Formula; Space group; Case; Method; Remark; Result
bare β-Si3N4 (0001) surface; -; "O atom (in O2; bonded to O, and to N of the surface) of reacted O3 (split into O (on Si) and O2 (on N and Si)), coverage 0.67 × 10¹⁴ cm⁻²"; r²SCAN ΔSCF on r²SCAN+rVV10 geometries; "not checked against measurements; the surface is metastable, as it has a lower form; other products may be lower"; initial-state component of the O 1s binding-energy shift with respect to O bonded to one other O in the free O3 molecule 0.35 eV
the gas-phase reaction InMe2(OiPr) → InHMe2 + Me2CO; -; -; ωB97M-V//PBE0-D3(BJ); not checked against measurements; "one-step enthalpic barrier at 298 K 97.6 kJ mol⁻¹; ΔG‡ (298 K, 1 bar), one step 101 kJ mol⁻¹; ΔG‡ (500 K, 1 bar), one step 102 kJ mol⁻¹; ΔG‡ (700 K, 1 bar), one step 103 kJ mol⁻¹"
Mo interstitial in a-SiO2; -; q = +3, midgap Fermi level, mean over the most stable site in each supercell; r²SCAN+rVV10 on r²SCAN geometries; "not checked against measurements; a learned potential made the glass"; "solution energy relative to bulk Mo 7.96 eV; insertion energy relative to an isolated Mo atom 1.97 eV"
(0001)-oriented 4H-SiC with all top-layer Si atoms capped 1:1 by H; -; "Hf atom (in C6H18HfN3; bonded to 3 N, and to Si of the surface) of the adsorbed product of the step Si-H* + Hf(NMe2)4 → Si-Hf(NMe2)3* + HNMe2, coverage 1.02 × 10¹⁴ cm⁻²"; r²SCAN ΔSCF on r²SCAN+rVV10 geometries; "not checked against measurements; the product may have lower forms; less sure for a transition metal in a compound"; "Hf 4f7/2 binding energy shift relative to Hf bonded to 4 N in gas-phase Hf(NMe2)4 0.42 eV; initial-state part of the Hf 4f7/2 shift (relative to Hf bonded to 4 N in gaseous Hf(NMe2)4) 1.64 eV; final-state (screening) part of the Hf 4f7/2 shift (relative to Hf bonded to 4 N in gaseous Hf(NMe2)4) -1.22 eV"
a-InZnO (In:Zn = 1:2); -; "O atom (bonded to 1 In and 2 Zn; 3.61 Å from the defect) at interstitial H (charge -1; as H on metal; nearest metals Zn at 1.6 Å, In at 2.0 Å, Zn at 2.3 Å, Zn at 2.8 Å and In at 3.3 Å)"; HSE06 on r²SCAN geometries; "such values missed their lab check; a learned potential made the glass; usually not the lowest form at this charge"; electric quadrupole coupling constant C_Q of the O-17 nucleus 5.32 MHz
gaseous AlCl2(OH)⁺; -; doublet, cation of: dichloro(hydroxo)aluminium; ωB97X-D3(BJ); -; "Hirshfeld charge of the aluminum atom 0.82 e; Hirshfeld charge on each Cl atom 0.16 e; net Hirshfeld charge of the hydroxide ligand -0.12 e; Hirshfeld spin population on the Al atom 0.01; spin population (Hirshfeld) of each chlorine atom 0.50; Hirshfeld spin density on the hydroxide ligand 0.00"
Ca-Ag compound CaAg; Cmcm; -; DFT-r2SCAN; not checked against measurements; "specific Sharvin conductance, (111) plane 0.576 ×10¹⁵ S/m²; mean ballistic G/A, averaged over all planes 0.550 ×10¹⁵ S/m²"
bixbyite-structure In2O3(111) fluorinated to 3.4 F per nm²; -; reaction In(acac)2* + F* + Sn(acac)2(g) → In(acac)3* + SnF(acac)(g) at a top In atom (originally bonded to 3 O and 3 F), surface unit cell of 1.78 nm²; ωB97M-V//r²SCAN+rVV10; "not checked against measurements; a state may be metastable"; energy of reaction for ligand uptake 0.28 eV